First-principles data

With HSE06, we obtain for S_{As} in caesium arsenide (Cs3As) (P63cm, no. 185) (1 out of 6) a calculated widest gap near the Fermi level of 0.231 eV and a calculated gap between filled and empty levels of 0.000 eV.